Calculated properties

formula, space group, system, theory, remark, result
Na2SrPbBr6 (sodium strontium lead bromide), "R3, #146", constrained to the Na2SrPbCl6 lattice, HSE06, -, calculated direct band gap 4.684 eV
ZnInAlS4 (zinc indium aluminum sulfide), "I-4, #82", -, LDA, doubtful: it includes the strain energy of another functional's geometry, ΔEf -0.9 eV/atom
MgHfAuZn, F-43m, -, PET-OMat-S (machine-learned potential), -, wavenumber of the lowest-lying optical phonon at the Brillouin zone centre (negative if imaginary) 93.74 cm^-1
In2Al5P3Bi4, "R3m, #160", constrained to the In2Al5P3Sb4 lattice, SevenNet-0 (machine-learned potential), without LO-TO splitting, highest-frequency Γ mode without LO–TO splitting 469 cm^-1
Ba2SrAs2 (barium strontium arsenide), "P-3m1, #164", "biaxial ε∥ = +0.75%, (0001) plane", HSE06, without LO-TO splitting, highest-frequency Γ mode without LO–TO splitting 139 cm^-1
LiNbO3-type ZnGeO3, R3c, -, PBEsol, -, ΔEf -1.6 eV/atom
CaGa2Se4 (calcium gallium selenide), "I422, #97", -, PBEsol, -, Debye temperature ΘD from the average sound velocity 240.6 K
In2PAs, "P2_1/m, #11", -, GAM, without LO-TO splitting, highest-frequency Γ mode without LO–TO splitting 355 cm^-1
intermetallic ScAgAlSn, "Pmmm, #47", -, LAK, -, mean atomic volume 20 Å³ per atom
ScBiV2O8 (scandium bismuth vanadium oxide), "I-4m2, #119", -, PET-OMAD-S (machine-learned potential), -, G_VRH 42.78 GPa; polycrystalline Young's modulus (Hill) 115.8 GPa; highest Γ-point phonon frequency of the simulation cell 893.7 cm^-1; energy relative to the composition-weighted average of BiVO4 and ScVO4 in their I41/amd forms 33.05 meV/atom; Poisson's ratio (Voigt–Reuss–Hill average) 0.353; longitudinal wave speed cL in a polycrystal 6.031 km s⁻¹
intermetallic Hg2PdCu3, "P-3m1, #164", -, LDA, -, density of states within about 0.2 eV of the Fermi energy 0.329 states/eV per atom
HfPtNiSi2 (hafnium platinum nickel silicide), "I-4m2, #119", -, r²SCAN, without LO-TO splitting, highest-frequency Γ mode without LO–TO splitting 550 cm^-1
InAl5As3P3, "P3m1, #156", -, PET-OMAD-S (machine-learned potential), -, C44 30.77 GPa; Poisson's ratio (Voigt–Reuss–Hill average) 0.288; HV (empirical estimate) 5.339 GPa; longitudinal wave speed cL in a polycrystal 5.821 km s⁻¹; polycrystalline transverse sound velocity 3.177 km s⁻¹; Debye temperature ΘD from the average sound velocity 374.1 K
YScInN3, Imm2, -, HSE06, -, calculated direct band gap 2.740 eV
Sc2Se3 (scandium selenide), "P2_1/m, #11", -, PET-MAD-S 1.6+D3(BJ) (machine-learned potential), -, mean atomic volume 24 Å³ per atom
K4CdAs2 (potassium cadmium arsenide), "R-3m, #166", -, M06-2X, -, calculated direct band gap 2.867 eV